First-principles data

| Formula | Case | Functional | Remark | Quadrupole coupling eQVzz/h of ⁸⁷Sr [MHz] | Net spin on the atom (in its Voronoi cell) [electrons] |
|---|---|---|---|---|---|
| tetragonal strontium titanate | strontium vacancy, charge -1, spin 1/2, about C1 symmetry, nucleus: Sr with 12 O at 2.63 to 2.88 Å, 2.78 Å from the atom with the most spin | r2SCAN on HSE06 geometries | this charge is never the stable one; some of the distortion may be the host's own | 4.74 | -0.003 |